First-principles data

At the DFT (PBEsol) level, a helium interstitial in α-aluminum(III) oxide [R-3c] (lowest-energy structure on the migration pathway) (remark: not checked against measurements) shows a P_min (q = 0), lowest principal value of the elastic dipole tensor P_ij (P > 0 for expansion) of 4.1 eV, a P_2 (q = 0), elastic dipole tensor eigenvalue with P_1 ≤ P_2 ≤ P_3 (positive for expansion) of 4.1 eV and a highest principal component of the elastic dipole tensor, P_max (charge state 0, positive for expansion of the host) of 5.3 eV.
At the DFT (PBEsol) level, a tantalum interstitial in monoclinic hafnium(IV) oxide (lowest-energy structure on the migration pathway) (remark: a rival form or path lies close; the supercell may bias an open shell's anisotropy; not checked against measurements) shows an algebraically smallest eigenvalue of P_ij, the elastic dipole tensor, in the +2 charge state with E_F at the valence-band edge (positive if the crystal expands) of 9.5 eV, an elastic dipole tensor, middle principal component, q = +2, E_F at VBM, positive if the defect expands the lattice of 19.8 eV and a largest elastic dipole eigenvalue at charge +2, Fermi energy at the valence-band maximum (positive if the lattice expands) of 23.5 eV.
According to hybrid DFT (HSE06), a complex of a nitrogen interstitial and a hydrogen interstitial in aluminium nitride (ground-state structure at each charge state q) (remark: not checked against measurements) has a P_min (q = 0), lowest principal value of the elastic dipole tensor P_ij (P > 0 for expansion) of 10.6 eV, a P_2 (q = 0), elastic dipole tensor eigenvalue with P_1 ≤ P_2 ≤ P_3 (positive for expansion) of 16.4 eV and a highest principal component of the elastic dipole tensor, P_max (charge state 0, positive for expansion of the host) of 19.6 eV.
According to hybrid DFT (HSE06), a fluorine-for-oxygen substitution in α-quartz germanium(IV) oxide (ground-state structure at each charge state q) (remark: not checked against measurements) has an algebraically smallest eigenvalue of P_ij, the elastic dipole tensor, in the +1 charge state with E_F at the valence-band edge (positive if the crystal expands) of -1.8 eV, an elastic dipole tensor, middle principal component, q = +1, E_F at VBM, positive if the defect expands the lattice of -0.3 eV and a largest elastic dipole eigenvalue at charge +1, Fermi energy at the valence-band maximum (positive if the lattice expands) of 1.6 eV.
At the DFT (r2SCAN) level, Al on Zn's site next to a vacancy of Zn in InGaZnO4 [P2/m] (with its cations ordered, in its lowest form at each charge) (remark: not checked against measurements) shows an algebraically smallest eigenvalue of P_ij, the elastic dipole tensor, in the -1 charge state with E_F at the valence-band edge (positive if the crystal expands) of -10.6 eV, an elastic dipole tensor, middle principal component, q = -1, E_F at VBM, positive if the defect expands the lattice of -6.7 eV and a largest elastic dipole eigenvalue at charge -1, Fermi energy at the valence-band maximum (positive if the lattice expands) of -5.9 eV.
According to hybrid DFT (HSE06), a complex of a lithium-for-gallium substitution and a boron-for-gallium substitution in gallium mononitride (ground-state structure at each charge state q) (remark: not checked against measurements) has an algebraically smallest eigenvalue of P_ij, the elastic dipole tensor, in the -2 charge state with E_F at the valence-band edge (positive if the crystal expands) of -17.3 eV, an elastic dipole tensor, middle principal component, q = -2, E_F at VBM, positive if the defect expands the lattice of -13.2 eV and a largest elastic dipole eigenvalue at charge -2, Fermi energy at the valence-band maximum (positive if the lattice expands) of -12.5 eV.
According to hybrid DFT (HSE06), a hydrogen interstitial in hafnium(IV) silicate [I4_1/amd] (ground-state structure at each charge state q) (remark: not checked against measurements) has an algebraically smallest eigenvalue of P_ij, the elastic dipole tensor, in the -1 charge state with E_F at the valence-band edge (positive if the crystal expands) of -2.8 eV, an elastic dipole tensor, middle principal component, q = -1, E_F at VBM, positive if the defect expands the lattice of 4.5 eV and a largest elastic dipole eigenvalue at charge -1, Fermi energy at the valence-band maximum (positive if the lattice expands) of 13.6 eV.
At the DFT (r2SCAN) level, a zinc-for-titanium substitution in C54-titanium disilicide (remark: not checked against measurements) shows a lowest eigenvalue of the elastic dipole tensor (positive for lattice expansion) of -1.8 eV, an intermediate principal elastic dipole component (sign convention: positive = expansive) of 3.1 eV and a P_1 (elastic dipole principal values ordered P_1 ≥ P_2 ≥ P_3, positive for dilatation of the crystal) of 4.5 eV.
According to DFT (r2SCAN), a titanium interstitial in 4H-carborundum [P6_3mc] (lowest-energy structure on the migration pathway) (remark: the supercell may bias an open shell's anisotropy; not checked against measurements) has an algebraically smallest eigenvalue of P_ij, the elastic dipole tensor, in the +2 charge state with E_F at the valence-band edge (positive if the crystal expands) of 9.2 eV, an elastic dipole tensor, middle principal component, q = +2, E_F at VBM, positive if the defect expands the lattice of 23.0 eV and a largest elastic dipole eigenvalue at charge +2, Fermi energy at the valence-band maximum (positive if the lattice expands) of 23.0 eV.
According to hybrid DFT (HSE06), a complex of a hydrogen interstitial and a hydrogen interstitial in monoclinic gallium sesquioxide (ground-state structure at each charge state q) (remark: not checked against measurements) has a P_min (q = 0), lowest principal value of the elastic dipole tensor P_ij (P > 0 for expansion) of 5.5 eV, a P_2 (q = 0), elastic dipole tensor eigenvalue with P_1 ≤ P_2 ≤ P_3 (positive for expansion) of 6.6 eV and a highest principal component of the elastic dipole tensor, P_max (charge state 0, positive for expansion of the host) of 9.8 eV.
According to hybrid DFT (HSE06), a complex of a fluorine interstitial and a fluorine-for-oxygen substitution in c-diindium trioxide (ground-state structure at each charge state q) (remark: the supercell may bias an open shell's anisotropy; not checked against measurements) has an algebraically smallest eigenvalue of P_ij, the elastic dipole tensor, in the +1 charge state with E_F at the valence-band edge (positive if the crystal expands) of 5.8 eV, an elastic dipole tensor, middle principal component, q = +1, E_F at VBM, positive if the defect expands the lattice of 10.2 eV and a largest elastic dipole eigenvalue at charge +1, Fermi energy at the valence-band maximum (positive if the lattice expands) of 13.8 eV.
According to DD-r²SCAN, a palladium-for-silicon substitution in beta-trisilicon tetranitride (ground-state structure at each charge state q) (remark: the spin is unsure; the supercell may bias an open shell's anisotropy; not checked against measurements) has a P_min (q = 0), lowest principal value of the elastic dipole tensor P_ij (P > 0 for expansion) of 4.2 eV, a P_2 (q = 0), elastic dipole tensor eigenvalue with P_1 ≤ P_2 ≤ P_3 (positive for expansion) of 14.7 eV and a highest principal component of the elastic dipole tensor, P_max (charge state 0, positive for expansion of the host) of 19.9 eV.
At the DFT (PBEsol) level, a complex of a vacancy and manganese at a substitutional site in elemental ruthenium (lowest-energy structure on the migration pathway) (remark: a rival form or path lies close; this method missed its lab check) shows a lowest eigenvalue of the elastic dipole tensor (positive for lattice expansion) of -14.3 eV, an intermediate principal elastic dipole component (sign convention: positive = expansive) of -12.9 eV and a P_1 (elastic dipole principal values ordered P_1 ≥ P_2 ≥ P_3, positive for dilatation of the crystal) of -11.1 eV.
According to HSEsol, a complex of a vacancy and arsenic at a substitutional site in elemental silicon (ground-state structure at each charge state q) has a P_min (q = 0), lowest principal value of the elastic dipole tensor P_ij (P > 0 for expansion) of -24.2 eV, a P_2 (q = 0), elastic dipole tensor eigenvalue with P_1 ≤ P_2 ≤ P_3 (positive for expansion) of -7.0 eV and a highest principal component of the elastic dipole tensor, P_max (charge state 0, positive for expansion of the host) of -0.8 eV.
According to DD-r²SCAN, a complex of a hydrogen interstitial and boron at a substitutional site in cubic diamond (carbon) (ground-state structure at each charge state q) (remark: the pair may not be bound) has an algebraically smallest eigenvalue of P_ij, the elastic dipole tensor, in the -2 charge state with E_F at the valence-band edge (positive if the crystal expands) of 8.5 eV, an elastic dipole tensor, middle principal component, q = -2, E_F at VBM, positive if the defect expands the lattice of 8.7 eV and a largest elastic dipole eigenvalue at charge -2, Fermi energy at the valence-band maximum (positive if the lattice expands) of 47.8 eV.
According to DD-r²SCAN, a complex of a fluorine interstitial and a missing germanium atom in zinc-blende Si0.5Ge0.5 [F-43m] (ordered alloy, lowest-energy configuration for each charge state) (remark: not checked against measurements) has an algebraically smallest eigenvalue of P_ij, the elastic dipole tensor, in the -2 charge state with E_F at the valence-band edge (positive if the crystal expands) of -7.2 eV, an elastic dipole tensor, middle principal component, q = -2, E_F at VBM, positive if the defect expands the lattice of -0.6 eV and a largest elastic dipole eigenvalue at charge -2, Fermi energy at the valence-band maximum (positive if the lattice expands) of 3.9 eV.